formula; symmetry; system; theory; remark; result
defect chalcopyrite mercury gallium selenide; I-4, no. 82; mobile holes (h⁺); HSE06 + SOC; -; "Seebeck coefficient at 300 K and a carrier concentration of 1e+18 cm⁻³ 412 uV/K; Seebeck coefficient at 300 K and a carrier concentration of 1e+19 cm⁻³ 235 uV/K; Seebeck coefficient at 300 K and a carrier concentration of 1e+20 cm⁻³ 129 uV/K; Seebeck coefficient at 300 K and a carrier concentration of 1e+21 cm⁻³ 61 uV/K"
black phosphorus; -; mobile holes (h⁺); r2SCAN + SOC; The undoped crystal's own electrons and holes change the coefficient by 10 μV/K or more up to 10¹⁹ per cm³ at 300 K, up to 10¹⁹ at 600 K and up to 10²⁰ at 900 K, and the second set's often at heavier doping and lower temperature too. Those values, of which some even have their sign reversed, hang on the gap, and on giving electrons and holes the same relaxation time. r2SCAN can close a real gap. HSE06 gives these bands a gap of 0.41 eV; "Seebeck coefficient at 300 K and a carrier concentration of 1e+18 cm⁻³ 34 uV/K; Seebeck coefficient at 300 K and a carrier concentration of 1e+19 cm⁻³ 101 uV/K; Seebeck coefficient at 300 K and a carrier concentration of 1e+20 cm⁻³ 41 uV/K"
ordered AlSb0.75As0.25; P-43m, no. 215; mobile holes (h⁺); HSE06 + SOC; -; "Seebeck coefficient at 300 K and a carrier concentration of 1e+18 cm⁻³ 440 uV/K; Seebeck coefficient at 300 K and a carrier concentration of 1e+19 cm⁻³ 247 uV/K; Seebeck coefficient at 300 K and a carrier concentration of 1e+20 cm⁻³ 94 uV/K; Seebeck coefficient at 300 K and a carrier concentration of 1e+21 cm⁻³ 31 uV/K"
YO(NO3); Pcca; holes; r2SCAN + SOC; -; "Seebeck coefficient at 300 K and a carrier concentration of 1e+18 cm⁻³ 771 uV/K; Seebeck coefficient at 300 K and a carrier concentration of 1e+19 cm⁻³ 573 uV/K; Seebeck coefficient at 300 K and a carrier concentration of 1e+20 cm⁻³ 375 uV/K; Seebeck coefficient at 300 K and a carrier concentration of 1e+21 cm⁻³ 178 uV/K"
AgRhSe2; R-3m, no. 166; free carriers (electrons); HSE06 + SOC; -; "Seebeck coefficient at 300 K and a carrier concentration of 1e+18 cm⁻³ -479 uV/K; Seebeck coefficient at 300 K and a carrier concentration of 1e+19 cm⁻³ -284 uV/K; Seebeck coefficient at 300 K and a carrier concentration of 1e+20 cm⁻³ -115 uV/K; Seebeck coefficient at 300 K and a carrier concentration of 1e+21 cm⁻³ -30 uV/K"
ordered Mg0.5Cd0.5Te0.5Se0.5; I2_12_12_1, no. 24; mobile holes (h⁺); HSE06 + SOC; -; "Seebeck coefficient at 300 K and a carrier concentration of 1e+18 cm⁻³ 437 uV/K; Seebeck coefficient at 300 K and a carrier concentration of 1e+19 cm⁻³ 254 uV/K; Seebeck coefficient at 300 K and a carrier concentration of 1e+20 cm⁻³ 131 uV/K; Seebeck coefficient at 300 K and a carrier concentration of 1e+21 cm⁻³ 61 uV/K"
Sr2GeTe2S2; P21/m; electrons; HSE06 + SOC; -; "Seebeck coefficient at 300 K and a carrier concentration of 1e+18 cm⁻³ -412 uV/K; Seebeck coefficient at 300 K and a carrier concentration of 1e+19 cm⁻³ -221 uV/K; Seebeck coefficient at 300 K and a carrier concentration of 1e+20 cm⁻³ -74 uV/K; Seebeck coefficient at 300 K and a carrier concentration of 1e+21 cm⁻³ -32 uV/K"
ZnO (zinc oxide); R3m, no. 160; free carriers (electrons); HSE06 + SOC; -; "Seebeck coefficient at 300 K and a carrier concentration of 1e+18 cm⁻³ -315 uV/K; Seebeck coefficient at 300 K and a carrier concentration of 1e+19 cm⁻³ -137 uV/K; Seebeck coefficient at 300 K and a carrier concentration of 1e+20 cm⁻³ -37 uV/K"
Sr2PtTiO6; I4/m, no. 87; mobile holes (h⁺); r2SCAN + SOC; The undoped crystal's own electrons and holes change the coefficient by 10 μV/K or more up to 10¹⁸ per cm³ at 900 K, and the second set's often at heavier doping and lower temperature too. Those values hang on the gap, and on giving electrons and holes the same relaxation time. r2SCAN usually makes a gap too narrow. HSE06 gives these bands a gap of 2.48 eV; "Seebeck coefficient at 300 K and a carrier concentration of 1e+18 cm⁻³ 699 uV/K; Seebeck coefficient at 300 K and a carrier concentration of 1e+19 cm⁻³ 501 uV/K; Seebeck coefficient at 300 K and a carrier concentration of 1e+20 cm⁻³ 310 uV/K; Seebeck coefficient at 300 K and a carrier concentration of 1e+21 cm⁻³ 141 uV/K"
Mg3Nb6O11; P-3m1; holes; HSE06 + SOC; -; "Seebeck coefficient at 300 K and a carrier concentration of 1e+18 cm⁻³ 608 uV/K; Seebeck coefficient at 300 K and a carrier concentration of 1e+19 cm⁻³ 412 uV/K; Seebeck coefficient at 300 K and a carrier concentration of 1e+20 cm⁻³ 229 uV/K; Seebeck coefficient at 300 K and a carrier concentration of 1e+21 cm⁻³ 99 uV/K"
C6H10CdCl4N2; P2_1/c, no. 14; mobile holes (h⁺); HSE06 + SOC; -; "Seebeck coefficient at 300 K and a carrier concentration of 1e+18 cm⁻³ 532 uV/K; Seebeck coefficient at 300 K and a carrier concentration of 1e+19 cm⁻³ 337 uV/K; Seebeck coefficient at 300 K and a carrier concentration of 1e+20 cm⁻³ 164 uV/K; Seebeck coefficient at 300 K and a carrier concentration of 1e+21 cm⁻³ 68 uV/K"
SrSn3Se4; Pm, no. 6; mobile holes (h⁺); r2SCAN + SOC; The undoped crystal's own electrons and holes change the coefficient by 10 μV/K or more up to 10¹⁸ per cm³ at 900 K, and the second set's often at heavier doping and lower temperature too. Those values hang on the gap, and on giving electrons and holes the same relaxation time. r2SCAN usually makes a gap too narrow. HSE06 gives these bands a gap of 0.83 eV; "Seebeck coefficient at 300 K and a carrier concentration of 1e+18 cm⁻³ 381 uV/K; Seebeck coefficient at 300 K and a carrier concentration of 1e+19 cm⁻³ 193 uV/K; Seebeck coefficient at 300 K and a carrier concentration of 1e+20 cm⁻³ 51 uV/K; Seebeck coefficient at 300 K and a carrier concentration of 1e+21 cm⁻³ 34 uV/K"
ordered Mg0.5Zn0.5GeO3; C2/c, no. 15; mobile holes (h⁺); r2SCAN + SOC; -; "Seebeck coefficient at 300 K and a carrier concentration of 1e+18 cm⁻³ 766 uV/K; Seebeck coefficient at 300 K and a carrier concentration of 1e+19 cm⁻³ 568 uV/K; Seebeck coefficient at 300 K and a carrier concentration of 1e+20 cm⁻³ 371 uV/K; Seebeck coefficient at 300 K and a carrier concentration of 1e+21 cm⁻³ 184 uV/K"
ZrP2Se6; R3; electrons; HSE06 + SOC; -; "Seebeck coefficient at 300 K and a carrier concentration of 1e+18 cm⁻³ -648 uV/K; Seebeck coefficient at 300 K and a carrier concentration of 1e+19 cm⁻³ -450 uV/K; Seebeck coefficient at 300 K and a carrier concentration of 1e+20 cm⁻³ -259 uV/K; Seebeck coefficient at 300 K and a carrier concentration of 1e+21 cm⁻³ -96 uV/K"
Ba3In2WO9; P-3m1; holes; HSE06 + SOC; -; "Seebeck coefficient at 300 K and a carrier concentration of 1e+18 cm⁻³ 668 uV/K; Seebeck coefficient at 300 K and a carrier concentration of 1e+19 cm⁻³ 471 uV/K; Seebeck coefficient at 300 K and a carrier concentration of 1e+20 cm⁻³ 288 uV/K; Seebeck coefficient at 300 K and a carrier concentration of 1e+21 cm⁻³ 151 uV/K"
rock-salt calcium telluride; -; mobile holes (h⁺); r2SCAN + SOC; -; "Seebeck coefficient at 300 K and a carrier concentration of 1e+18 cm⁻³ 446 uV/K; Seebeck coefficient at 300 K and a carrier concentration of 1e+19 cm⁻³ 253 uV/K; Seebeck coefficient at 300 K and a carrier concentration of 1e+20 cm⁻³ 93 uV/K; Seebeck coefficient at 300 K and a carrier concentration of 1e+21 cm⁻³ 24 uV/K"
BaGeS2; P2_1/c, no. 14; free carriers (electrons); HSE06 + SOC; -; "Seebeck coefficient at 300 K and a carrier concentration of 1e+18 cm⁻³ -525 uV/K; Seebeck coefficient at 300 K and a carrier concentration of 1e+19 cm⁻³ -329 uV/K; Seebeck coefficient at 300 K and a carrier concentration of 1e+20 cm⁻³ -155 uV/K; Seebeck coefficient at 300 K and a carrier concentration of 1e+21 cm⁻³ -69 uV/K"
PtIn8O8; Fm-3m, no. 225; mobile holes (h⁺); HSE06 + SOC; -; "Seebeck coefficient at 300 K and a carrier concentration of 1e+18 cm⁻³ 764 uV/K; Seebeck coefficient at 300 K and a carrier concentration of 1e+19 cm⁻³ 566 uV/K; Seebeck coefficient at 300 K and a carrier concentration of 1e+20 cm⁻³ 368 uV/K; Seebeck coefficient at 300 K and a carrier concentration of 1e+21 cm⁻³ 171 uV/K"
FeZrTe; F-43m; electrons; HSE06 + SOC; -; "Seebeck coefficient at 300 K and a carrier concentration of 1e+18 cm⁻³ -641 uV/K; Seebeck coefficient at 300 K and a carrier concentration of 1e+19 cm⁻³ -444 uV/K; Seebeck coefficient at 300 K and a carrier concentration of 1e+20 cm⁻³ -253 uV/K; Seebeck coefficient at 300 K and a carrier concentration of 1e+21 cm⁻³ -113 uV/K"
GaAl2(PO4)3; C2; holes; HSE06 + SOC; The holes are so heavy that they may hop rather than move in bands, which the calculation assumes; "Seebeck coefficient at 300 K and a carrier concentration of 1e+18 cm⁻³ 783 uV/K; Seebeck coefficient at 300 K and a carrier concentration of 1e+19 cm⁻³ 584 uV/K; Seebeck coefficient at 300 K and a carrier concentration of 1e+20 cm⁻³ 386 uV/K; Seebeck coefficient at 300 K and a carrier concentration of 1e+21 cm⁻³ 186 uV/K"
AgCu2SbSe4; I-42m; holes; r2SCAN + SOC; The undoped crystal's own electrons and holes change the coefficient by 10 μV/K or more up to 10²⁰ per cm³ at 300 K, up to 10²⁰ at 600 K and up to 10²¹ at 900 K, and the second set's often at heavier doping and lower temperature too. Those values, of which some even have their sign reversed, hang on the overlap, and on giving electrons and holes the same relaxation time. r2SCAN can close a real gap; "Seebeck coefficient at 300 K and a carrier concentration of 1e+18 cm⁻³ -5 uV/K; Seebeck coefficient at 300 K and a carrier concentration of 1e+19 cm⁻³ 8 uV/K; Seebeck coefficient at 300 K and a carrier concentration of 1e+20 cm⁻³ 92 uV/K; Seebeck coefficient at 300 K and a carrier concentration of 1e+21 cm⁻³ 57 uV/K"
Sr5Si2N6; C2/c; electrons; r2SCAN + SOC; -; "Seebeck coefficient at 300 K and a carrier concentration of 1e+18 cm⁻³ -386 uV/K; Seebeck coefficient at 300 K and a carrier concentration of 1e+19 cm⁻³ -197 uV/K; Seebeck coefficient at 300 K and a carrier concentration of 1e+20 cm⁻³ -59 uV/K"
Zr3Ni4Ge4; Immm, no. 71; free carriers (electrons); r2SCAN + SOC; The undoped crystal's own electrons and holes change the coefficient by 10 μV/K or more up to 10²¹ per cm³ at 300 K, up to 10²¹ at 600 K and up to 10²¹ at 900 K, and the second set's often at heavier doping and lower temperature too. Those values, of which some even have their sign reversed, hang on the overlap, and on giving electrons and holes the same relaxation time. HSE06 gives these bands no gap; "Seebeck coefficient at 300 K and a carrier concentration of 1e+18 cm⁻³ 11 uV/K; Seebeck coefficient at 300 K and a carrier concentration of 1e+19 cm⁻³ 11 uV/K; Seebeck coefficient at 300 K and a carrier concentration of 1e+20 cm⁻³ 10 uV/K; Seebeck coefficient at 300 K and a carrier concentration of 1e+21 cm⁻³ -1 uV/K"
Ba2SnSbAs; P2_1/m, no. 11; mobile holes (h⁺); r2SCAN + SOC; The undoped crystal's own electrons and holes change the coefficient by 10 μV/K or more up to 10¹⁹ per cm³ at 300 K, up to 10²⁰ at 600 K and up to 10²⁰ at 900 K, and the second set's often at heavier doping and lower temperature too. Those values, of which some even have their sign reversed, hang on the gap, and on giving electrons and holes the same relaxation time. r2SCAN usually makes a gap too narrow. HSE06 gives these bands a gap of 0.28 eV; "Seebeck coefficient at 300 K and a carrier concentration of 1e+18 cm⁻³ -45 uV/K; Seebeck coefficient at 300 K and a carrier concentration of 1e+19 cm⁻³ 222 uV/K; Seebeck coefficient at 300 K and a carrier concentration of 1e+20 cm⁻³ 101 uV/K; Seebeck coefficient at 300 K and a carrier concentration of 1e+21 cm⁻³ 16 uV/K"
Ga2SnTe; I-42d, no. 122; free carriers (electrons); r2SCAN + SOC; The undoped crystal's own electrons and holes change the coefficient by 10 μV/K or more up to 10¹⁸ per cm³ at 600 K and up to 10¹⁹ at 900 K, and the second set's often at heavier doping and lower temperature too. Those values hang on the gap, and on giving electrons and holes the same relaxation time. r2SCAN usually makes a gap too narrow. HSE06 gives these bands a gap of 0.56 eV; "Seebeck coefficient at 300 K and a carrier concentration of 1e+18 cm⁻³ -85 uV/K; Seebeck coefficient at 300 K and a carrier concentration of 1e+19 cm⁻³ -88 uV/K; Seebeck coefficient at 300 K and a carrier concentration of 1e+20 cm⁻³ -86 uV/K"
AgIn3Sb2Te2; P-4m2; holes; HSE06 + SOC; -; "Seebeck coefficient at 300 K and a carrier concentration of 1e+18 cm⁻³ 406 uV/K; Seebeck coefficient at 300 K and a carrier concentration of 1e+19 cm⁻³ 222 uV/K; Seebeck coefficient at 300 K and a carrier concentration of 1e+20 cm⁻³ 84 uV/K; Seebeck coefficient at 300 K and a carrier concentration of 1e+21 cm⁻³ 21 uV/K"
Pb2CdUO6; P2_1/c, no. 14; mobile holes (h⁺); HSE06 + SOC; -; "Seebeck coefficient at 300 K and a carrier concentration of 1e+18 cm⁻³ 598 uV/K; Seebeck coefficient at 300 K and a carrier concentration of 1e+19 cm⁻³ 402 uV/K; Seebeck coefficient at 300 K and a carrier concentration of 1e+20 cm⁻³ 218 uV/K; Seebeck coefficient at 300 K and a carrier concentration of 1e+21 cm⁻³ 84 uV/K"
Cs2S3 (dicesium trisulfide); Cmc2_1, no. 36; free carriers (electrons); r2SCAN + SOC; -; "Seebeck coefficient at 300 K and a carrier concentration of 1e+18 cm⁻³ -481 uV/K; Seebeck coefficient at 300 K and a carrier concentration of 1e+19 cm⁻³ -286 uV/K; Seebeck coefficient at 300 K and a carrier concentration of 1e+20 cm⁻³ -116 uV/K; Seebeck coefficient at 300 K and a carrier concentration of 1e+21 cm⁻³ -29 uV/K"
Sr3W2O9; R-3c, no. 167; free carriers (electrons); r2SCAN + SOC; The electrons are so heavy that they may hop rather than move in bands, which the calculation assumes; "Seebeck coefficient at 300 K and a carrier concentration of 1e+18 cm⁻³ -754 uV/K; Seebeck coefficient at 300 K and a carrier concentration of 1e+19 cm⁻³ -555 uV/K; Seebeck coefficient at 300 K and a carrier concentration of 1e+20 cm⁻³ -356 uV/K; Seebeck coefficient at 300 K and a carrier concentration of 1e+21 cm⁻³ -155 uV/K"
Cu4HfS4; I-42m, no. 121; mobile holes (h⁺); HSE06 + SOC; -; "Seebeck coefficient at 300 K and a carrier concentration of 1e+18 cm⁻³ 684 uV/K; Seebeck coefficient at 300 K and a carrier concentration of 1e+19 cm⁻³ 488 uV/K; Seebeck coefficient at 300 K and a carrier concentration of 1e+20 cm⁻³ 306 uV/K; Seebeck coefficient at 300 K and a carrier concentration of 1e+21 cm⁻³ 162 uV/K"
Ba2MgP2; Cmc2_1, no. 36; free carriers (electrons); HSE06 + SOC; -; "Seebeck coefficient at 300 K and a carrier concentration of 1e+18 cm⁻³ -412 uV/K; Seebeck coefficient at 300 K and a carrier concentration of 1e+19 cm⁻³ -221 uV/K; Seebeck coefficient at 300 K and a carrier concentration of 1e+20 cm⁻³ -74 uV/K; Seebeck coefficient at 300 K and a carrier concentration of 1e+21 cm⁻³ -34 uV/K"
Li2Ga2GeS6; Fdd2, no. 43; free carriers (electrons); r2SCAN + SOC; -; "Seebeck coefficient at 300 K and a carrier concentration of 1e+18 cm⁻³ -603 uV/K; Seebeck coefficient at 300 K and a carrier concentration of 1e+19 cm⁻³ -406 uV/K; Seebeck coefficient at 300 K and a carrier concentration of 1e+20 cm⁻³ -217 uV/K; Seebeck coefficient at 300 K and a carrier concentration of 1e+21 cm⁻³ -56 uV/K"